* uncovered (110) face of molybdenum, band of the antisymmetric deformation of CH3 bonded to C (one mode per cell) at the reacting site before the step Et* → CH2=CH2* + H* (earlier: Et is adsorbed alone), 1.1 nm² cell: rev-vdW-DF2 (remark: such values missed their lab check in r2SCAN+rVV10) harm. freq. 1300 1/cm
* wurtzite GaN (space group P63mc), Li on Ga's site next to Mn on Ga's site, charge -1, Cs symmetry, local vibrational mode: the 6th highest of 7, mostly of atoms other than the defect's Li, in a phonon gap: r2SCAN (remark: its lab check passed, but had no case like this) harm. freq. 403 1/cm, harmonic vibrational frequency with one ¹⁴N atom 2.19 Å from the defect's Li replaced by ¹⁵N 394 1/cm
* hydroxylated m-HfO2(-111) with 2.3 terminal and 2.3 bridging OH groups per nm², band of the antisymmetric C-H stretch of CH3 bonded to C (3 modes per cell) at the reacting site after the step O-H* + GaEt3 → O-GaEt2* + C2H6, 1.3 nm² cell: r2SCAN+rVV10 (remark: such values missed their lab check in r2SCAN+rVV10; the product may have lower forms) mean harmonic wavenumber weighted by IR intensity 3068 1/cm, Morse estimate of the anharmonic vibrational wave number 2936 1/cm, harmonic frequency with H replaced by D 2271 1/cm
* Si0.5Ge0.5(100), with OH on each dimer's Si and H on its Ge, on alternate sides of the row, band of the C-H stretch of CH3 bonded to N (one mode per cell) at the reacting site after the step O-H* + Hf(NMe2)4 → O-Hf(NMe2)3* + HNMe2, 1.2 nm² cell: PBEsol (remark: one random arrangement of the alloy; the product may have lower forms) harm. freq. 2908 1/cm
* α-cristobalite SiO2(101) with 4.9 single silanols per nm², band of the umbrella of CH3 bonded to O (3 modes per cell) at the reacting site before the step O-Hf(OMe)3* + H2S → O-Hf(OMe)2(SH)* + MeOH (earlier: Hf(OMe)4 monomer binds at O-H and loses OMe as MeOH), 1.6 nm² cell: r2SCAN+rVV10 (remark: such values missed their lab check in r2SCAN+rVV10) mean harmonic wavenumber weighted by IR intensity 1469 1/cm, harmonic frequency with H replaced by D 1097 1/cm
* uncovered (0001) face of cobalt, band of the C-H stretch of CH bonded to two C (2 modes per cell) at the reacting site after the step aniline → NHPh* + H* (aniline dissociates at a bond to H), 0.8 nm² cell: PBEsol (remark: such values missed their lab check in r2SCAN+rVV10; the product may have lower forms) mean harmonic wavenumber weighted by IR intensity 2941 1/cm
* C (space group Fd-3m), B on C's site next to Mg on C's site, charge +1, C3v symmetry, local vibrational mode: the only one, 2-fold degenerate: r2SCAN harm. freq. 1379 1/cm, harmonic vibrational frequency ω calculated with the smaller number of displacements used for comparing DFT functionals 1382 1/cm, harmonic LVM frequency for ¹⁰B instead of ¹¹B at the defect B site 1399 1/cm
* Ge(100)-(2×1)-H phase with all dimers doubly occupied as H–Ge–Ge–H, band of the antisymmetric N-C stretch of CH3 bonded to N (3 modes per cell) at the reacting site after the step Ge-H* + Hf(NMe2)4 → Ge-Hf(NMe2)3* + HNMe2, 1.3 nm² cell: rev-vdW-DF2 (remark: the product may have lower forms) mean harmonic wavenumber weighted by IR intensity 1155 1/cm
* AlN(10-10) (bare), band of the antisymmetric Al-N stretch of N bonded to three Al and Si (mixed with the skeletal bend at Al bonded to four N; the higher in wavenumber of 2 such; 2 modes per cell) at the reacting site after the step SiMe3(NMe2) → SiMe3* + NMe2*, 0.9 nm² cell: rev-vdW-DF2 (remark: the product may have lower forms) mean harmonic wavenumber weighted by IR intensity 640 1/cm
* (0001) surface of β-Si3N4 bearing 6.0 NH2 and 6.0 NH per square nanometer, band of the N-H stretch of weakly hydrogen-bonded NH bonded to Hf and Si (one mode per cell) at the reacting site before the step N-Hf(NH2)(NEtMe)2* + NH3 → N-Hf(NH2)2(NEtMe)* + HNEtMe (earlier: Hf(NEtMe)4 binds at N-H and loses NEtMe as HNEtMe, then NH3 replaces the grafted group's NEtMe with NH2, releasing HNEtMe), 1.5 nm² cell: rev-vdW-DF2 (remark: such values missed their lab check in r2SCAN+rVV10) harm. freq. 3409 1/cm
* Ir(111), with a quarter layer of O in fcc hollows (2×2), band of the antisymmetric C-H stretch of CH2 bonded to C and Ir (one mode per cell) at the reacting site after the step Pt(MeCp)Me3 → C9H15Pt* + H* (Pt(MeCp)Me3 dissociates at a C-H bond of the ring's methyl), 1.0 nm² cell: PBEsol (remark: such values missed their lab check in r2SCAN+rVV10; the product may have lower forms) harm. freq. 3027 1/cm
* bare Ru(0001), band of the symmetric C-H stretch of CH3 bonded to N (3 modes per cell) at the reacting site after the step Ta(NMe2)5 → Ta(NMe2)4* + NMe2*, 1.0 nm² cell: PBEsol (remark: such values missed their lab check in r2SCAN+rVV10; another conformer than in r2SCAN+rVV10; the product may have lower forms) mean harmonic wavenumber weighted by IR intensity 2839 1/cm
* C-type yttrium oxide, hydrogen interstitial complexed with the hydrogen interstitial, charge 0, C1 symmetry, local vibrational mode: the 5th highest of 6, a bend or wag of H across its bond to O: r2SCAN (remark: the structure may be metastable in r2SCAN) harm. freq. 928 1/cm, harmonic wavenumber with deuterium substituted for both of the defect's hydrogen atoms 680 1/cm
* uncovered (110) face of tungsten, band of the symmetric Ru-C stretch of CH bonded to two C and Ru (mixed with the symmetric W-Ru stretch of Ru bonded to five C and four W; one mode per cell) at the reacting site after the step RuCp2 → Ru(C5H5)* + C5H5*, 1.1 nm² cell: rev-vdW-DF2 (remark: such values missed their lab check in r2SCAN+rVV10; the product may have lower forms) harm. freq. 306 1/cm
* uncovered (111) face of aluminum, band of the rock of CH3 bonded to N (the 2nd highest in wavenumber of 3 such; one mode per cell) at the reacting site after the step SiMe3* → SiMe2* + Me* (earlier: SiMe3(NMe2) dissociates at its bond to NMe2), 1.1 nm² cell: r2SCAN+rVV10 (remark: such values missed their lab check in r2SCAN+rVV10; the product may have lower forms) harm. freq. 1163 1/cm, harmonic frequency with H replaced by D 950 1/cm
* In0.5Ga0.5P(001)-(2×2):H, band of the rock of CH3 bonded to Zn (2 modes per cell) at the reacting site after the step Zn(CH3)2(g) + H* → ZnCH3* + CH4(g) (at a surface P atom; with one H on each dimer), 1.3 nm² cell: r2SCAN+rVV10 (remark: the product may have lower forms) mean harmonic wavenumber weighted by IR intensity 688 1/cm, harmonic frequency with H replaced by D 524 1/cm
* 4H-SiC(0001), with one OH on each top Si atom, band of the O-H stretch of hydrogen-bonded OH bonded to Si (9 modes per cell) at the reacting site before the step O-H* + MoO2Cl2 → O-MoO2Cl* + HCl, 1.0 nm² cell: rev-vdW-DF2 (remark: an idealized termination) mean harmonic wavenumber weighted by IR intensity 3492 1/cm
* hafnium silicate (space group I4_1/amd), substitutional aluminum impurity at the silicon site complexed with a silicon antisite on the hafnium site, charge -2, C1 symmetry, local vibrational mode: the 2nd highest of 2, mainly a stretch of O-Al, in a phonon gap: r2SCAN (remark: its lab check passed, but had no case like this) harm. freq. 825 1/cm, ¹⁸O-labelled mode wavenumber in the harmonic approximation (label replacing one ¹⁶O at 1.73 Å from the Al of the defect) 798 1/cm
* hydroxylated α-Al2O3(1-102) slab bearing 4.1 terminal and 4.1 bridged OH per square nanometer of surface, band of the O-H stretch of hydrogen-bonded OH bonded to three Al (4 modes per cell) at the reacting site before the step O-H* + HfCl4 → O-HfCl3* + HCl, 1.2 nm² cell: PBEsol (remark: such values missed their lab check in r2SCAN+rVV10) mean harmonic wavenumber weighted by IR intensity 2384 1/cm
* hexagonal lanthanum oxide (space group P-3m1), substitutional aluminum impurity at the lanthanum site complexed with a substitutional yttrium impurity at the lanthanum site, charge 0, C1 but nearly Cs symmetry, local vibrational mode: the highest of 4, mainly a stretch of O-Al: PBEsol at r2SCAN's lattice (remark: its lab check passed, but had no case like this) harm. freq. 669 1/cm
* bare Cu(111), band of the symmetric Mo-Cl stretch of Cl bonded to Cu and Mo (one mode per cell) at the reacting site after the step MoO2Cl2 → MoOCl2* + O*, 0.9 nm² cell: rev-vdW-DF2 (remark: such values missed their lab check in r2SCAN+rVV10; the product may have lower forms) harm. freq. 332 1/cm
* 2H-molybdenum disulfide (space group P6_3/mmc), substitutional carbon impurity at the sulfur site complexed with a substitutional rhenium impurity at the molybdenum site, 2H polytype, at the measured lattice, charge +1, Cs symmetry, local vibrational mode: the 2nd highest of 3, mainly a stretch of Re-C: RPBE harm. freq. 615 1/cm
* monoclinic zirconia (space group P2_1/c), substitutional silicon impurity at the zirconium site complexed with a zirconium vacancy defect, charge -4, C1 symmetry, local vibrational mode: the highest of 3, mainly a stretch of O-Si: PBEsol at r2SCAN's lattice (remark: its lab check passed, but had no case like this) harm. freq. 1052 1/cm
* cubic boron arsenide (space group F-43m), substitutional silicon impurity at the boron site complexed with the hydrogen interstitial, charge 0, C3v symmetry, local vibrational mode: the 2nd highest of 4, a bend or wag of H across its bond to Si, 2-fold degenerate: RPBE at r2SCAN's lattice harmonic frequency calculated in the 64-atom host supercell with one k-point 1067 1/cm
* indium phosphide, phosphorus antisite on the indium site complexed with a substitutional sulfur impurity at the phosphorus site, charge +1, C3v symmetry, local vibrational mode: the 3rd highest of 6 found about its light atoms, 2-fold degenerate, in a phonon gap: r2SCAN (remark: its lab check passed, but had no case like this; further local modes may be missing) harm. freq. 282 1/cm, harmonic frequency calculated in the 64-atom host supercell with one k-point 282 1/cm, harmonic LVM frequency with the defect's S as S-34 instead of S-32 279 1/cm